Computed values

When monoclinic S (sulfur) [C2/m] (at 4.5 GPa) is calculated with PW91 (remark: doubtful: it includes the strain energy of another functional's geometry), the ΔH relative to P3221 is 324.0 meV/atom.

When simple cubic selenium [Pm3̄m] (at 4 GPa) is calculated with PBE+D4 (remark: doubtful), the ΔH relative to P3221 is 41.65 meV/atom.

We ran PET-MAD-S 1.6 (machine-learned potential) on wurtzite HgTe [P63mc] (at 0.5 GPa) and found that its ΔH relative to P3221 is -31.87 meV/atom.